Calculated properties

Q: What does DFT-PBEsol give for CaGa2S4 [I4/m]?
A: The me* is 0.56 m₀.

Q: What does MS-PBEl give for Zr2SiC [P63/mmc]?
A: The density of states N(E) averaged over approximately EF ± 0.2 eV is 0.348 states/eV per atom.

Q: What does evGW0@r2SCAN give for Zn5OTe4 [I-4]?
A: The strong optical absorption onset E_onset at 10 μm⁻¹ is 2.730 eV, the reflectivity R(λ = 589 nm) is 25.79 %, the refractive index at 589 nm is 3.054, the Im(ñ) at 589 nm is 0.162, the refractive index at 193 nm is 2.005 and the Im(ñ) at 193 nm is 2.330.

Task: estimate the hybrid DFT (HSE06) result for orthorhombic Y2ScAlN4 [Pmmm].
Answer: calculated Eg 1.47 eV